{"compound": "Y6Zn2AlIn3", "space_group": "I4mm", "method": "DFT-LDA", "remark": "doubtful: it includes the strain energy of another functional's geometry", "energy of mixing from Y3ZnAl2 and Y3ZnIn2 in the P4/mmm structure [meV/atom]": 5.069}